Computed values

When Ba4Zr3TiO12 in #107 is calculated with HSE, the calculated band-gap energy (incl. SOC) is 4.14 eV.
We ran r²SCAN on Hf5TiRh4 in P4/mmm and found that its calculated band-gap energy (incl. SOC) is 0.00 eV.
We ran HSE on Ba2GaSbAs in #11 and found that its calculated band-gap energy (incl. SOC) is 0.00 eV.
When kappa-phase Hf9Mo4B is calculated with r²SCAN, the calculated band-gap energy (incl. SOC) is 0.00 eV.
We ran r2SCAN+rVV10 on Co2Ta4Se13 in #12 and found that its calculated band-gap energy (incl. SOC) is 0.00 eV.
When MnPt5P in #123 is calculated with r²SCAN, the calculated band-gap energy (incl. SOC) is 0.00 eV.
We ran r2SCAN+rVV10 on Y8As3TeSe4 in #166 and found that its calculated band-gap energy (incl. SOC) is 0.00 eV.
When Ag2AuF in P4/mmm is calculated with r²SCAN, the calculated band-gap energy (incl. SOC) is 0.00 eV.
We ran r²SCAN on Sr2RhZn3Sn4 in P-4m2 and found that its calculated band-gap energy (incl. SOC) is 0.00 eV.
We ran r²SCAN on Y2Ir3ZnSi4 in #115 and found that its calculated band-gap energy (incl. SOC) is 0.00 eV.
When Pb9TiO11 in #75 is calculated with HSE, the calculated band-gap energy (incl. SOC) is 2.31 eV.
When Sr2IrP in #38 is calculated with HSE, the calculated band-gap energy (incl. SOC) is 0.00 eV.
We ran HSE on NaAuScTe3 in #63 and found that its calculated band-gap energy (incl. SOC) is 0.00 eV.
When Y4InAsTe2 in #10 is calculated with r2SCAN+rVV10, the calculated band-gap energy (incl. SOC) is 0.00 eV.
When CaSbTe2 in #123 is calculated with r2SCAN+rVV10, the calculated band-gap energy (incl. SOC) is 0.00 eV.
We ran r²SCAN on IrPt2Zn4 in #65 and found that its calculated band-gap energy (incl. SOC) is 0.00 eV.
When La4IrSb in #11 is calculated with r²SCAN, the calculated band-gap energy (incl. SOC) is 0.00 eV.
When VNi2Pt in I-4m2 is calculated with r²SCAN, the calculated band-gap energy (incl. SOC) is 0.00 eV.
When MAX-phase Ti3AuC2 is calculated with r²SCAN, the calculated band-gap energy (incl. SOC) is 0.00 eV.
When CoZnSb in #62 is calculated with r²SCAN, the calculated band-gap energy (incl. SOC) is 0.00 eV.
We ran r²SCAN on KHgCdF6 in #149 and found that its calculated band-gap energy (incl. SOC) is 0.00 eV.
When Au7In3 in P-1 is calculated with r²SCAN, the calculated band-gap energy (incl. SOC) is 0.00 eV.
When K4PaTa3O12 in #229 is calculated with HSE, the calculated band-gap energy (incl. SOC) is 4.00 eV.
When ZrTi2Te in Cmcm is calculated with r²SCAN, the calculated band-gap energy (incl. SOC) is 0.00 eV.
When Mg3IrAg2In3 in P-62m is calculated with r²SCAN, the calculated band-gap energy (incl. SOC) is 0.00 eV.
When La2Zn3Sn6 in Cmcm is calculated with r²SCAN, the calculated band-gap energy (incl. SOC) is 0.00 eV.
When Ag3CuIn4Te8 in #81 is calculated with HSE, the calculated band-gap energy (incl. SOC) is 0.73 eV.
When Y12Cu6Sn in #204 is calculated with r²SCAN, the calculated band-gap energy (incl. SOC) is 0.00 eV.
When PbGeSbO6 in #163 is calculated with r²SCAN, the calculated band-gap energy (incl. SOC) is 0.00 eV.
We ran r²SCAN on NiCuSn2 in #11 and found that its calculated band-gap energy (incl. SOC) is 0.00 eV.
We ran r²SCAN on hexagonal close-packed metallic lead and found that its calculated band-gap energy (incl. SOC) is 0.00 eV. Experimentally, Pb (Fm-3m) has a band gap of 0 eV (a metal, no gap).
When CsTl2NpI8 in #2 is calculated with r2SCAN+U, the calculated band-gap energy (incl. SOC) is 0.00 eV.